Calculated properties

Compound; Space group; Case; Functional; Result
tetragonal Pt6ZnBi; No. 123; -; r²SCAN; formation energy -0.2 eV/atom
RaPaO3; Pnma; -; r²SCAN; formation energy -3.4 eV/atom
orthorhombic La2ZnGe3; No. 25; -; r²SCAN; "colour CIELAB (L*) 75; colour CIELAB (a*) 2; colour CIELAB (b*) 5; colour CIELAB (C*) 6"
orthorhombic Ba2MnScTe5; No. 36; -; r²SCAN+rVV10; formation energy -1.4 eV/atom
tetragonal PdAuZn5; No. 123; -; r²SCAN; computed band gap with spin-orbit coupling 0.00 eV
monoclinic VSb3(PO4)4; No. 6; -; r²SCAN+U shifted to the HSE06 gap; "refractive index at long wavelengths 1.87; electronic permittivity 3.50; refractive index at 589 nm 1.92; birefringence at long wavelengths 0.089; birefringence at 589 nm 0.105; onset of direct absorption at 1 per μm 3.83 eV"
monoclinic Ag2ReF7; No. 15; -; r²SCAN; sizes of spin moments (with spin-orbit coupling, Re) 0.95 μB
orthorhombic Pd4CuSb; No. 65; -; r²SCAN; "shear modulus 29.8 GPa; Young's modulus 84.2 GPa; Poisson ratio 0.41; density 11 g/cm³; hydrostatic bulk modulus 159 GPa; universal anisotropy index 19"
tetragonal Y2IrAl7Ge4; No. 113; -; r²SCAN; "states at the Fermi level per eV per atom of its element (Y 4d) 0.20; states at the Fermi level per eV per atom of its element (Ir 5d) 0.089; states at the Fermi level per eV per atom of its element (Al 3p) 0.16; states at the Fermi level per eV per atom of its element (Ge 4s) 0.022; states at the Fermi level per eV per atom of its element (Ge 4p) 0.14"
monoclinic CaMg2Al2N4; No. 8; -; r²SCAN with spin–orbit coupling; "valence spin splitting 3 meV; conduction spin splitting 0.00 meV"
tetragonal La5Cu4GaAl15; No. 107; -; r²SCAN; "absorption of a small sphere in water (400 to 700 nm) 12 μm²/μm³; absorption of a small sphere in water (700 to 1350 nm) 4.4 μm²/μm³"
BaZnGa; C2/m; -; r²SCAN; "elastic constant (C11) 54.8 GPa; elastic constant (C12) 21.8 GPa; elastic constant (C13) 23.2 GPa; elastic constant (C22) 73.5 GPa; elastic constant (C23) 13.4 GPa; elastic constant (C33) 48.6 GPa"
tetragonal K2PtI2Br4; No. 139; -; r²SCAN+rVV10; "quadrupole coupling size (I) 1320 MHz; highest NQR line (I) 396 MHz; field gradient Vzz (Br) 55.4 ×10²¹ V/m²; field gradient's asymmetry (Br) 0.01; quadrupole coupling size (Br) 414 MHz; highest NQR line (Br) 207 MHz"
tetragonal WMnPt4; No. 123; -; r²SCAN; magnetic moment 0.0 μB/atom
monoclinic RhSnAs; No. 14; -; r²SCAN; "interband ε2 (0.5 eV) 70; interband ε2 (0.75 eV) 42; interband ε2 (1 eV) 26; interband ε2 (1.25 eV) 19; interband ε2 (1.5 eV) 17; interband ε2 (2 eV) 16"
monoclinic Li2Cr3PaN6; No. 12; -; r²SCAN; "mean Bader charge (Li) 0.89 e; mean Bader charge (Cr) 1.67 e; mean Bader charge (Pa) 2.46 e; mean Bader charge (N) -1.54 e"
hexagonal Y3Mg3Pd2Cu; No. 189; -; r²SCAN; "states at the Fermi level per eV per atom of its element (Y 4d) 1.24; states at the Fermi level per eV per atom of its element (Pd 4d) 0.12; states at the Fermi level per eV per atom of its element (Cu 3d) 0.089"
Zr2NbCo2; Immm; -; r²SCAN; "shear modulus 43.4 GPa; Young's modulus 119 GPa; Poisson ratio 0.38; density 7.75 g/cm³; hydrostatic bulk modulus 160 GPa; universal anisotropy index 0.31"
Sc4Cu3Ga16; P4/mmm; -; r²SCAN; "absorption of a small sphere in water (400 to 700 nm) 9.9 μm²/μm³; absorption of a small sphere in water (700 to 1350 nm) 3.4 μm²/μm³"
Cs3K2AgSb2; R-3m; -; r²SCAN with spin–orbit coupling; r2SCAN gap with the coupling 1.51 eV
LaNiPtSn2; P21/m; -; r²SCAN; "states at the Fermi level per eV per atom of its element (La 5d) 0.72; states at the Fermi level per eV per atom of its element (La 4f) 0.097; states at the Fermi level per eV per atom of its element (Ni 3d) 0.60; states at the Fermi level per eV per atom of its element (Pt 5d) 0.22; states at the Fermi level per eV per atom of its element (Sn 5s) 0.045; states at the Fermi level per eV per atom of its element (Sn 5p) 0.39"
tetragonal Mg2Ni4C; No. 141; -; r²SCAN; "electrons per atom (filled shells, Ni 3d) 8.9; band centre from the Fermi level (filled shells, Ni 3d) -2.07 eV; electrons per atom (filled shells, C 2p) 3.6; band centre from the Fermi level (filled shells, C 2p) -5.85 eV"
tetragonal AgCuO2; No. 98; -; r²SCAN; formation energy -0.4 eV/atom
C12H10Cl2HgN2O4; P-1; -; r²SCAN+rVV10; "field gradient Vzz (N) -7.11 ×10²¹ V/m²; field gradient's asymmetry (N) 0.30; quadrupole coupling size (N) 3.52 MHz; highest NQR line (N) 2.90 MHz; field gradient Vzz (Cl) -8.43 ×10²¹ V/m²; field gradient's asymmetry (Cl) 0.36"
orthorhombic Pt12InSb3; No. 42; Sb-121 Mossbauer data; r²SCAN; mean isomer shift against InSb 0.33 mm/s
Sn(BF4)I; C2/m; -; HSE06; "computed least direct gap 4.26 eV; computed band gap with spin-orbit coupling 3.87 eV; computed least direct gap with spin-orbit coupling 4.05 eV"
Rb2NaInCl6; P21/c; -; r²SCAN+rVV10; "mean Bader charge (Rb) 0.88 e; mean Bader charge (Na) 0.88 e; mean Bader charge (In) 1.76 e; mean Bader charge (Cl) -0.73 e"
Sr3Mn2MoO9; P-3m1; -; r²SCAN+U; bulk modulus 157 GPa
hexagonal ScAuGa; No. 187; -; r²SCAN; "wavelength (dip in reflectance) 460 nm; reflectance (dip in reflectance) 40 %"
(H3O)Nd(SO4)2; P21/c; -; r²SCAN+rVV10; "electrons per atom (filled shells, O 2p) 4.9; band centre from the valence band top (filled shells, O 2p) -3.07 eV"
cubic SrPt4Bi12; No. 204; -; r²SCAN+rVV10; "field gradient Vzz (Sr) 0.00 ×10²¹ V/m²; field gradient Vzz (Bi) 9.88 ×10²¹ V/m²; field gradient's asymmetry (Bi) 0.82; quadrupole coupling size (Bi) 101 MHz; highest NQR line (Bi) 15.9 MHz"
tetragonal EuMnBi2; No. 139; -; r²SCAN+rVV10; "states at the Fermi level per eV per atom of its element (Eu 5d) 0.034; states at the Fermi level per eV per atom of its element (Eu 4f) 0.69; states at the Fermi level per eV per atom of its element (Mn 3d) 0.026; states at the Fermi level per eV per atom of its element (Bi 6s) 0.003; states at the Fermi level per eV per atom of its element (Bi 6p) 0.042"